gaseous Te(NHMe)(NEtMe) (name: (ethylmethylamido)(methylamido)tellurium) was studied in ωB97X-D3(BJ), where its minimum center–ligand bond length r(Te–N) equals 1.988 angstrom, its longest centre–ligand distance r$_{max}$(Te–N) equals 1.998 angstrom and its nitrogen–tellurium–nitrogen angle equals 106 deg.